Computed values

## orthorhombic Ca2TaO3 (space group Immm, No. 71), external pressure of 8 GPa
revTPSS results
D(E) averaged from about 0.2 eV below to about 0.2 eV above EF: 0.367 states/eV per atom

## cubic NbPt (space group Pm-3m, No. 221)
PBEsol+SOC results
D(E) averaged from about 0.2 eV below to about 0.2 eV above EF: 1.564 states/eV per atom

## tetragonal Al2Se3 (space group I41md, No. 109)
PET-OMAD-S (machine-learned potential) results
incompressibility: 26 GPa

## TiRhPtZn (space group I-4m2)
DFT (PBEsol) results
mean atomic volume: 14.1 Å³ per atom

## SnS2 (space group R-3m)
r2SCAN+D3(BJ) results
remark: doubtful
hole effective mass mh* harmonically averaged over directions: 1.304 mₑ

## tetragonal VAgZn6 (space group P4/mmm, No. 123)
DFT-LDA results
D(E) averaged from about 0.2 eV below to about 0.2 eV above EF: 0.461 states/eV per atom

## tetragonal CaZnGa3 (space group I-4m2, No. 119)
DFT (PBEsol) results
D(E) averaged from about 0.2 eV below to about 0.2 eV above EF: 0.199 states/eV per atom
G_VRH: 39.09 GPa
isotropic Young's modulus in the Voigt–Reuss–Hill (VRH) scheme: 97.31 GPa
c11: 103.3 GPa
c12: 38.64 GPa
c13: 36.66 GPa

## monoclinic LaYRh2In4 (space group C2/m, No. 12), external pressure of 4.5 GPa
DFT (r2SCAN) results
mean atomic volume: 21.5 Å³ per atom